Task: estimate the TASK result for the neutral point defect V_Zn in Zn2CdMgO4 (P-42m) (supercell size: 32 atoms).
Answer: net spin moment of the cell 2 μB and largest spin moment on one atom 0.265 μB

Q: What does r2SCAN give for the neutral point defect Cl_i in IrNiKCl6 (P312) (supercell size: 27 atoms) (remark: doubtful: two programs disagree under PBEsol)?
A: The net spin moment of the cell is 7 μB.

Task: estimate the optB86b-vdW result for the point defect Zr_La in CuLaO3 (Ama2) (sublattice concentration 1/8).
Answer: net spin moment of the cell 0.996 μB and largest spin moment on one atom 0.172 μB

Task: estimate the LDA result for the point defect Pb_Bi in BiLi2RbCl6 (R-3) (sublattice concentration 1/4).
Answer: net spin moment of the cell 0.955 μB and largest spin moment on one atom 0.183 μB

Task: estimate the MS1 result for a neutral Nb vacancy in Ba2NbN3 (C2/c) (24-atom cell).
Answer: net spin moment of the cell 4.994 μB and largest spin moment on one atom 1.078 μB

Task: estimate the vdW-DF2 result for the point defect Lu_Sc in Cu2ScO4 (C2/c) (sublattice concentration 1/4).
Answer: net spin moment of the cell 3.528 μB

Q: What does PBEsol give for the point defect Co_Fe in FeCsF4 (Pbcm) (Co doping level: 12.5%) (remark: not the ground state; doubtful: the moment doesn't fit the electron count, so bands are partly filled on this k-mesh)?
A: The net spin moment of the cell is 38.63 μB and the largest spin moment on one atom is 4.001 μB.

Q: What does LDA give for the point defect Mn_In in wurtzite InN (Mn doping level: 12.5%)?
A: The net spin moment of the cell is 3.909 μB and the largest spin moment on one atom is 3.369 μB.

Q: What does PBEsol give for the point defect Sb_S (next to 6 Mg) in PbMgSSe (P-6m2) (sublattice concentration 1/8) (remark: doubtful: the moment doesn't fit the electron count, so bands are partly filled on this k-mesh)?
A: The net spin moment of the cell is 0.889 μB and the largest spin moment on one atom is 0.261 μB.

Task: estimate the r2SCAN result for a neutral Tl vacancy in RbTlS5 (Cm) (28-atom cell).
Answer: net spin moment of the cell 1 μB and largest spin moment on one atom 0.166 μB

Task: estimate the r2SCAN result for the point defect Se_I (site 1 of 2) in FeCuBr2I2 (P1) (sublattice concentration 1/8).
Answer: net spin moment of the cell 1 μB and largest spin moment on one atom 3.729 μB

Task: estimate the mBEEF result for Nb substituting for Sc in ScRhZn4 (F-43m) (1 in 4).
Answer: net spin moment of the cell 2 μB and largest spin moment on one atom 1.139 μB

Task: estimate the r²SCAN+D4 result for the point defect Ba_Cs in ZnCs2S2 (Ibam) (sublattice concentration 1/12) (remark: doubtful: the run may have ended in a false, metastable or unconverged electronic or spin state).
Answer: net spin moment of the cell 0.000 μB and largest spin moment on one atom 0.000 μB

Q: What does PBEsol give for the neutral point defect V_Ga (site 6 of 7) in Ga7P6Sb (R3m) (supercell size: 42 atoms) (remark: doubtful)?
A: The net spin moment of the cell is 0.982 μB and the largest spin moment on one atom is 0.105 μB.

Task: estimate the LDA result for Zr substituting for Ga (2-fold site) in FeGa3 (P42/mnm) (1 in 24) (remark: doubtful).
Answer: net spin moment of the cell 0.143 μB and largest spin moment on one atom 0.028 μB

Q: What does HSE06 give for the point defect Bi_Sn in antiperovskite SnCa3O (Pm-3m) (Bi doping level: 12.5%) (remark: doubtful)?
A: The net spin moment of the cell is 0.262 μB and the largest spin moment on one atom is 0.006 μB.